Simulation summary

- BaAgSeF (P4/nmm), v_{Se} center: hybrid DFT (HSE06) transition level above valence band (+2/+1) 0.76 eV, transition level below conduction band (+2/+1) 1.51 eV, transition level above valence band (+1/0) 0.80 eV, transition level below conduction band (+1/0) 1.47 eV
- Ca₅MgTe₆ (C2/m), Nd_{Ca} center, at (0, 0.33, 0), Wyckoff 4g, synthesis conditions most conducive to this defect: r2SCAN+rVV10 with HSE06 band edges formation energy with Fermi level at valence band top (charge +1) -1.54 eV, formation energy with Fermi level at valence band top (charge 0) 0.62 eV, formation energy with Fermi level at valence band top (charge -1) 3.08 eV
- Ag2TeS3 (Cmc21), (010) surface, ending in S over Te and Ag2S2, from the bulk band edges: r2SCAN+rVV10 electron affinity 3.80 eV
- LuPt₂Si₂ (P4/nmm), (001) surface plane, top layer Lu, then Si: DFT (r2SCAN) work function 2.67 eV
- zircon (ZrSiO₄), N_{O} center: DFT (r2SCAN) metastable transition level above valence band (+3/+2) -0.13 eV
- (LuₓGd₁₋ₓ)₂O₃ (x = 0.125) (Ia3̄), chemically disordered alloy: DFT (r2SCAN) formation energy -3.73 eV per atom
- Al2O3 (R-3c), Ca migration by the vacancy mechanism, corundum, on Al's site, paired with a vacancy of Al, charge -4: DFT (r2SCAN) (remark: 2 of the search's elastic bands or relaxations gave no result, which could hide a lower path; The guest and the vacancy have formal charges of one sign, so they may repel, and be kept together only by the definition) migration barrier (within the (0 0 1) plane) 2.55 eV, top of the highest hop in which the guest moves 2.55 eV, upper bound on the migration barrier (in all three dimensions) 2.71 eV
- Ag₅Pb₂O₆ (P3̄1m): DFT (r2SCAN) states at Fermi level with spin-orbit coupling 0.10 per eV per atom